When ZrSnS2Se2 (Cm) (-3% biaxial strain in the (010) plane) is calculated with PBEsol, the volume is 23.6 A^3/atom.
We ran HSE06 on HfNiSi3 (P2/m) (-1.6% biaxial strain in the (100) plane) and found that its computed band-gap energy is 0.00 eV.
When C6H8N2Se2 (P2_1/c) is calculated with r²SCAN+D4, the volume is 11.4 A^3/atom.
When NbW2CN2 (Amm2) (-3% uniaxial strain along [100], other dimensions held) is calculated with SCAN, the DOS near E_F (about ±0.2 eV) is 0.290 states/eV per atom.
We ran EAM (force field) on Pt2CuAl (P2/m) (-2% uniaxial strain parallel to [001]) (remark: doubtful: it relaxed to a cell whose proportions differ from the given one's by over 8%) and found that its strain energy E_s is 3.171 meV atom⁻¹ and its uniaxial stress (+ tensile, − compressive) is -3.484 GPa.
When FeGaI6 (Cm) is calculated with HSE06+D3, the largest local magnetic moment (spin contribution) is 3.828 Bohr magnetons.
When K4CuBr5 (R3m) is calculated with HSE12, the computed band-gap energy is 3.53 eV.
We ran MGGAC on Ba2MnTaO6 (Fm-3m) (same cell size and shape as Ba2YbTaO6) and found that its computed band-gap energy is 0.00 eV.